First-principles data

formula  symmetry  system  method  remark  ΔE_sub [eV]
Pt3Se5Te  P31m, trigonal  Ga substituting for Pt (Ga_Pt), substituted fraction x = 1/9  PET-OMat-S (machine-learned potential)  doubtful: it includes the strain energy of another functional's geometry  0.26
Al2AsInP2  P3m1, trigonal  Si substituting for As (Si_As), substituted fraction x = 1/9  DFT (PBEsol)  -  1.96